First-principles data

compound, symmetry, method, total magnetic moment per atom [Bohr magnetons per atom]
tetragonal ScZr4Co5, No. 123, GGA-PBEsol, 0.35
monoclinic NiAgCu3, No. 8, HSE, 0.20